Computed values

crystal	symmetry	system	theory	remark	result
monoclinic Sr₂Pb₄Te₅S	C2/m, No. 12	-	HSE	-	mean distance from the Pb site to its 6 nearest neighbours 3.229 Å
BaNi2P2	I4/mmm	+3.6% biaxial strain in the (001) plane	GGA-PBEsol	-	volume 18.2 Å³/atom
orthorhombic Rb₃Na₂I₅	Immm, No. 71	-	r²SCAN	without LO-TO splitting	highest zone-center phonon 168 cm-1
Y2N	R-3m	-	HSE	-	volume 20.8 Å³/atom
orthorhombic CN	Pnnm, No. 58	-	B3LYP	-	theoretical band gap 5.76 eV
trigonal Ga₅In₃N₈	P3m1, No. 156	-	r²SCAN	-	lattice constant a 3.312 Å; lattice constant c 21.75 Å; density 6.472 g/cm³; mean distance to the nearest neighbour 1.985 Å
AlGa3N3P	Cm	-	BEEF-vdW	-	formation energy -0.41 eV/atom
cubic SrGaH₅	F4̄3m, No. 216	-	r²SCAN	-	formation energy -0.24 eV/atom
trigonal Ga₂GeSb₂Te₇	P3̄m1, No. 164	-	rVV10	-	volume 30.8 Å³/atom
rhombohedral CsNa₂P	R3̄m, No. 166	-	HSE	-	density 2.672 g/cm³; mean distance to the nearest neighbour 3.072 Å; lattice constant a 4.941 Å; lattice constant c 18.51 Å; mean distance from the P site to its 6 nearest neighbours 2.898 Å
trigonal Zr₂TiNbN₄	P3m1, No. 156	-	HISS	-	density of states within about 0.2 eV of the Fermi level 0.314 states/eV per atom
trigonal KMgBiBr₆	P312, No. 149	-	LDA	-	volume 31.9 Å³/atom